DFT results

compound, space group, theory, remark, energy of formation [eV per atom]
KGeP, R3m, RPA@r²SCAN, -, -0.36
Nb2Ru3, I4/mmm, r²SCAN, -, -0.19
Ta2W3Ti2, R-3m, rVV10, -, 0.01
ordered BeSe0.5S0.5, P-4m2, GGA-PBEsol, -, -0.94
LaAuZnAs2, P3m1, PET-OMat-S (machine-learned potential), -, -0.69
BaPtP6, C2/m, MS2, doubtful: it includes the strain energy of another functional's geometry, -0.47
ScMoN2, R-3m, vdW-DF-cx, doubtful: it includes the strain energy of another functional's geometry, -1.60
yttrium platinum borocarbide, I4/mmm, mBEEF, doubtful: it includes the strain energy of another functional's geometry, -0.74
MgHgSi2P4, I-4, PET-OMat-S (machine-learned potential), -, -0.26
HfNb3CN2, Imm2, GGA-PBEsol, -, -1.13
ordered Sr2.5Ca0.5Hg2, P4/mmm, PET-OMat-S (machine-learned potential), -, -0.44
TaMo3S5Te3, P3m1, HSE06+D3(BJ), doubtful: it includes the strain energy of another functional's geometry, -0.77
Aurivillius-phase barium bismuth niobate, -, MACE-MPA-0+D3(BJ) (machine-learned potential), -, -2.41
ZnIn2GeO6, P-3m1, rev-vdW-DF2, -, -1.37
Ba2TiNbO6, P4/mmm, AM05, -, -3.15
CrAu8, I4/mmm, MACE-MPA-0 (machine-learned potential), -, 0.02